| crystal | symmetry | case | theory | remark | result | experiment |
|---|---|---|---|---|---|---|
| AgSnSe2 | R-3m | S substituting for Se, 1 in 14 | DFT (PBE) | - | ΔE_sub 0.1 eV | - |
| Li3Ag | No. 194 | (0001) facet, 7.0 Å film | DFT (PBEsol) | - | density of states within about 0.2 eV of the Fermi energy 0.538 states/eV per atom | - |
| TlYS2 | R-3m | (11-20) surface, 4.0 Å film | DFT (PBEsol) | - | surface formation energy 0.5 J/m2 | - |
| SnSiGe2 | Pm | - | HSEsol | - | calculated band gap 0.3 eV | - |
| MgCd2ZnSe4 | No. 82 | - | DFT (PBEsol) | - | c33 67.77 GPa; c44 24.97 GPa; Γ-point frequency of the computational cell's topmost phonon branch 286.2 cm^-1; Poisson's ratio (Voigt–Reuss–Hill average) 0.351; polycrystalline longitudinal sound velocity 3.921 km s⁻¹; transverse elastic wave velocity in the polycrystal 1.879 km s⁻¹ | - |
| Y2C electride | R-3m | - | r2SCAN meta-GGA | - | density of states within about 0.2 eV of the Fermi energy 0.769 states/eV per atom; mean Fermi speed 2.369 10⁵ m/s | - |
| MgZn2O3 | P3m1 | - | DFT (PBEsol) | - | E_form -1.9 eV per atom | - |
| Mg6S3SeTe2 | No. 25 | - | HSE06 hybrid DFT | - | calculated largest gap near EF 2.788 eV; calculated HOMO-LUMO energy gap ΔEHL 2.788 eV | - |
| indium mononitride | - | (11-20) facet, 5.3 Å film | DFT (PBE) | - | E_vac − E_VBM 5.2 eV | - |
| B2CS | - | two-dimensional crystal | HSE06@PBE | doubtful | E_vac − E_VBM 5.3 eV | - |
| Pb3BaHF7 | No. 38 | - | DFT (PBEsol) | - | conduction-band effective mass 0.94 mₑ | - |
| PbSnS2 | No. 38 | two-dimensional crystal, 3 layers | r2SCAN+rVV10 | doubtful | E_vac − E_VBM 2.8 eV | - |
| ordered HfSe0.75Te1.25 | No. 156 | Te_Se^0 (site 3 of 3), 36-atom cell, from the pure elements | PET-OMat-S (machine-learned potential) | doubtful: it includes the strain energy of another functional's geometry | defect formation enthalpy ΔHf 0.9 eV | - |
| ordered Mg0.5Zn0.5O | No. 166 | (11-20) facet, 6.1 Å film | DFT (PBE) | - | calculated band gap 1.1 eV | Mg0.5Zn0.5O (alloy): band gap 4.5 eV (film, metastable solid solution) |
| chlorargyrite (silver monochloride) | - | (001) facet, 10.9 Å film | PET-MAD-S 1.6 (machine-learned potential) | - | surface formation energy 0.2 J/m2 | - |
| L1₁-ordered PtCu | - | - | WC | - | density of states within about 0.2 eV of the Fermi energy 0.445 states/eV per atom; mean Fermi speed 7.213 10⁵ m/s | - |